First-principles data

## a-HfO2 (6.7 OH/nm²), tetrakis(dimethylamido)hafnium adsorbed on a full inhibitor layer of 1,2-ethanedithiol (bound by ethanedithiol + OH* → C2H5S2* + H2O; 3.3 per nm²), cell footprint 1.19 nm²
r2SCAN+rVV10 results
remark: one patch of a glass that a learned potential made
shortest distance from the molecule's Hf to an inhibitor's S: 3.18 angstrom
vertical distance of the precursor's Hf above the undisturbed layer's highest heavy atom: 1.5 angstrom
net Bader charge of the adsorbed molecule: 0.00 e